Simulation summary

Compound  Space group  Theory  Remark  Total magnetic moment per atom [μB per atom]
PoTeSe  P2$_1$3  rev-vdW-DF2  -  0.0
sulphur  P2$_1$2$_1$2  rev-vdW-DF2  -  0.0
Zn$_2$ZrGeN$_4$  Pc  r²SCAN  -  0.0
FeGa$_2$Sn  Pccn  r²SCAN  -  0.0
La$_3$NiO$_4$  P$\bar{3}$m1  r²SCAN  the magnetic order is undecided  0.0
PtAu$_2$CrO$_6$  Cmcm  r²SCAN+U  -  0.0
InTaF$_8$  P$\bar{3}$c1  r²SCAN+rVV10  -  0.0
RhTaMoO7  Cc  r²SCAN+rVV10  -  0.0
Sr$_3$RuSb$_3$  P3m1  r²SCAN  -  0.0
PdTiO$_2$  Pm  r²SCAN+U+rVV10  the magnetic order is undecided  0.1
PdB$_3$  P$\bar{1}$  r²SCAN  -  0.0
Al3C2N  P63/mmc  r²SCAN  -  0.0
Sc$_2$VNiOs$_4$B$_2$  P4/mbm  PBEsol  -  0.0
NbWCo$_2$  Pbcm  r²SCAN  the magnetic order is undecided  0.9
Nb$_3$SbS$_6$  R3m  r²SCAN+rVV10  the magnetic order is undecided  0.0
BaV$_2$Sb$_2$  Pm  r²SCAN  -  0.0